compound, system, functional, remark, net Ru deposition per ALD cycle at 300 °C [atoms/nm²]
"ABC-type thermal Ru ALD on Ru(10-11) (A = Ru(C6H6)(chd), B = O3, C = H2)", "doses: 10 Pa for 2 s then 100 Pa for 10 s then 100 Pa for 10 s, with 5 s purges, chd: 1,3-cyclohexadiene", a mean-field microkinetic model on r2SCAN+rVV10//rev-vdW-DF2 (worse than guessing on published processes), "this model missed its lab check; the model has no sink for the precursor's carbon, so any that stays limits growth; saturation is unsure, as dense layers rebuild the surface; no growth of Ru; that may be false, as this functional puts deposition too far uphill; a gap in growth may be false, as a full layer can jam in the model", 0.034